Q: What does dielectric-dependent range-separated hybrid r2SCAN give for N on S's site beside a vacancy of S in the same plane in free-standing monolayer 2H-WS2?
A: The ground-state charge for electron chemical potential at midgap is -1 e, the highest thermodynamically stable charge state is 1 e and the q_min (stable charge states) is -1 e.

Q: What does r2SCAN+rVV10 give for polar orthorhombic (Pca21) ZrO2 with Nb on 3.12% of the cation sites and N on 1.56% of the anion sites (stress-free, one quasi-random Zr31NbO63N cell)?
A: The average AIM (Bader) charge of Nb is 2.78 e, the average AIM (Bader) charge of Zr is 2.69 e, the average AIM (Bader) charge of O is -1.34 e and the average AIM (Bader) charge of N is -1.57 e.

Q: What does transition-state theory on r2SCAN+rVV10 (no better than guessing on published processes) give for the initial uptake of MoOCl4 after the inhibitor bis(dimethylamino)dimethylsilane (100 Pa; a full layer wherever it stays) on bare W(110) vs. a-SiO2 (4.1 OH/nm²) (precursor at 10 Pa) (remark: this method missed its lab check on sticking probabilities; first steps on ideal surfaces, not a film's selectivity; one patch of a glass that a learned potential made; the slab has a lower form; this approach missed its lab check on selectivity; uptake on W(110) is rough)?
A: The log10 of the ratio of the uptake rate on W(110) to that on SiO2 at 250 °C is 7.6.

Task: estimate the r2SCAN-D4//ωB97X-D3(BJ) result for gaseous Co(allyl)⁻ (quartet, anion of: (allyl)cobalt) (remark: the doublet is spin-contaminated, so the true gap may differ much; a ground state's spin is unsure).
Answer: ΔE_elec (doublet − quartet) 0.26 eV

Q: What does rev-vdW-DF2//r2SCAN+rVV10 give for the reaction Hf(OtBu)4 → C16H35HfO4* + H* (by C-H scission; Hf(OtBu)4 = tetrakis(tert-butoxo)hafnium) on clean platinum (111) surface (1.67 nm² cell) (remark: r2SCAN+rVV10 missed its lab check on barriers; its electronic state is in doubt)?
A: The energy barrier with respect to the adsorbed state is 0.72 eV and the apparent barrier (transition state vs. separated reactants) is -1.22 eV.

Q: What does scalar-relativistic PBE0 give for the Pd + Pt system (two neutral atoms in free space) (lowest electronic state found, head-on collision, by centre-of-mass energy) (remark: not checked against measurements; lacks spin-orbit coupling, which matters here)?
A: The distance of closest approach at 1 eV is 1.923 Å, the distance of closest approach at 3 eV is 1.840 Å, the distance of closest approach at 10 eV is 1.675 Å, the distance of closest approach at 30 eV is 1.469 Å and the distance of closest approach at 100 eV is 1.211 Å.

Task: estimate the LAK ΔSCF on r2SCAN geometries result for an In atom (with a share of the trapped electrons; neighbours O at 2.15, 2.17, 2.19 and 2.58 Å; nearest metal Ga at 2.65 Å; 1.97 Å from the defect) at an O vacancy holding one H (charge -1; as H on metal; the missing O was bonded to 2 In and 1 Ga; nearest metals Ga at 1.9 Å, In at 2.0 Å, In at 2.2 Å, Zn at 3.3 Å and Zn at 3.4 Å) in low-density amorphous structure of InGaZnO4 at 4.75 grams per cubic centimetre (remark: not checked against measurements; a learned potential made the glass; the structure isn't a minimum in HSE06; metals trap two of the electrons, and in HSE06 such forms are almost never as stable as charge +1; without the cell's charged background, about 0.2 eV higher per unit of positive charge).
Answer: In 3d binding energy relative to the average for indium in the defect-free film 0.11 eV

Task: estimate the ωB97M-V//ωB97X-D3(BJ) result for the gas-phase dissociation SnMe3(Me-amd) → SnMe3 + Me-amd (Me-amd: N,N'-dimethylacetamidinato) (remark: not checked against measurements).
Answer: BDE(0 K) 3.14 eV

Q: What does PBE0-D3(BJ)/SMD//B3LYP-D4 give for Si–H bond cleavage in the silicon cluster model SiH(SiH3)2-H by HF2⁻ in aqueous solution (1 further explicit water, etchant at 1 mol/L, associative path) (remark: this method missed its lab check; with so few waters the separated reactants lie too high, so the etchant seems too reactive)?
A: The Gibbs free energy of association of the separated reactants into the reactant complex at 25 °C is 35.9 kJ mol⁻¹, the relative Gibbs energy of TS1 (Si-F formation, 25 °C, separated reactants taken as zero) is 70.6 kJ mol⁻¹, the free energy of the adduct intermediate relative to the isolated reactants at 25 °C is 66.2 kJ mol⁻¹, the Gibbs energy of the second transition state relative to the separated reactants (Si-F forms, Si-H breaks and H transfer, 25 °C) is 89.8 kJ/mol and the Gibbs energy ΔG of the post-reactive complex relative to the reactants at infinite separation (25 °C) is -26.5 kJ mol⁻¹.

Task: estimate the LDA on r2SCAN+rVV10 geometries result for a free-standing (001) film of 6 cation layers cut from α-PbO2-type (Pbcn) GeO2 (indexed on a 4.3 × 5.3 × 4.8 Å cell, bare) (remark: not checked against measurements).
Answer: E_surf (mean of both faces) 1.76 J/m2, energy relative to bulk rutile (P42/mnm) 511.2 meV per cation, relative energy of the corresponding bulk phase (bulk rutile, P42/mnm, taken as zero) 91.3 meV per cation and size of the vacuum-level shift from one face to the other 0.00 eV

Q: What does r2SCAN+rVV10 give for a supported Ta_2 cluster on 1L HfS2 (1T polytype) (unreacted with the surface) (remark: this method missed its lab check; rests on an intact structure that is metastable against reacting with the surface)?
A: The energy of the heaped or upright form less the flat-lying form is 1.37 eV.

Task: estimate the binary-encounter-Bethe (BEB) theory on Hartree-Fock orbitals with an ωB97M-V threshold result for gaseous NbF5(OH2) (name: aquapentafluoroniobium) (remark: not checked against measurements; its ionization threshold is unsure; Hartree-Fock's electronic state may differ from DFT's).
Answer: maximum total EI cross section 9.83 Å² and incident electron energy at maximum ionization cross section 122 eV

Q: What does rev-vdW-DF2 on r2SCAN+rVV10 geometries give for the reaction Si-H + H2O → Si-OH + H2 of one molecule with one Si-H bond in hydrogenated amorphous silicon carbonitride (SiCN:H) with 39% H (modelled as Si36N22C28H54) (mean over 3 typical bonds) (remark: barely checked against measurements; the glass is a bond-switching model; probably about 0.2 eV too low, to judge by coupled cluster on molecules)?
A: The transition-state energy relative to the gas-phase molecule and pristine glass is 1.46 eV and the activation energy relative to the molecule's lowest-energy state next to the bond is 1.88 eV.

Task: estimate the DFT-r2SCAN result for fcc Cu Σ7 (321)[-111] symmetrical tilt boundary containing H (most stable interstitial site, one solute atom per 0.96 nm²) (remark: this method missed its lab check).
Answer: ΔE_seg from a bulk Cu interstitial site (negative = attractive) -0.16 eV

Task: estimate the a collision-limit estimate on PBE0-D3(BJ) result for the gas-phase reaction BH2(OtBu) → BH(OtBu) + H (remark: not checked against measurements).
Answer: log10(k∞,max/s⁻¹) at 200 °C -28.6, log10(k∞,max/s⁻¹) at 300 °C -20.7 and log10(k∞,max/s⁻¹) at 400 °C -15.1

Q: What does r2SCAN+rVV10 give for MoO2Cl2 adsorbed on a full inhibitor layer of dichlorodimethylsilane (bound by SiMe2Cl2 + H* → SiC2H6Cl* + HCl; 3.6 per nm²), less one molecule per cell, on amorphous Al2O3 film surface with an areal OH density of 7.2/nm² (1.11 nm² cell) (remark: not checked against measurements; one patch of a glass that a learned potential made; the slab has a lower form)?
A: The molecular adsorption energy, E(surface + molecule) − E(surface) − E(molecule) is -0.66 eV.